Calculated properties

Ni2ZnGe [Fm-3m] (at 1.5 GPa) was studied in DFT-PBE, where its D(E) averaged from about 0.2 eV below to about 0.2 eV above E_F equals 0.515 states/eV per atom and its ⟨v_F⟩ equals 5.963 10⁵ m/s.
Mg₂AgCd [#225] (uniaxial strain ∥ [111]: +1%) was studied in DFT (LDA), where its D(E) averaged from about 0.2 eV below to about 0.2 eV above E_F equals 0.262 states/eV per atom, its ⟨v_F⟩ equals 12.99 10⁵ m/s, its ΔE vs. the undeformed cell equals 0.769 meV/atom and its uniaxial tensile stress (negative in compression) equals 1.283 GPa.